DFT-r2SCAN predicts that a (01-18)-oriented Sn4Bi surface [#166] has a surface energy of 0.40 J/m².
DFT-r2SCAN gives a (11-20)-oriented wurtsalt ZnZrN2 surface [#156] a surface energy of 1.60 J/m².
DFT-r2SCAN predicts that the (20-23) surface of TiWC2 [P63/mmc] has a surface energy of 2.93 J/m².
DFT-r2SCAN predicts that a (110)-oriented TiTaB2 surface [#109] has a surface energy of 3.20 J/m².
r2SCAN+rVV10 predicts that a (24-1)-oriented Te3Se3 surface [#8] has a surface energy of 0.10 J/m².
r2SCAN+rVV10 predicts that the (021) surface of CS2 [Cmce] has a surface energy of 0.12 J/m².
r2SCAN+rVV10 predicts that a (20-1)-oriented NbS2 surface [#12] has a surface energy of 0.21 J/m².
DFT-r2SCAN gives a (112)-oriented NaCu2Ga8 surface [#139] a surface energy of 0.85 J/m².
r2SCAN+rVV10 predicts that a (11-21)-oriented CsAu3 surface [#189] has a surface energy of 0.63 J/m².
r2SCAN+rVV10 gives a (102)-oriented CdSiAs2 surface [#112] (remark: may be polar) a surface energy of 0.72 J/m².
DFT-r2SCAN predicts that a (110)-oriented Sc4Ru3Al surface [#229] has a surface energy of 1.81 J/m².
r2SCAN+rVV10 gives the (10-13) surface of In3W2Se7 [P-6] (remark: may be polar) a surface energy of 0.72 J/m².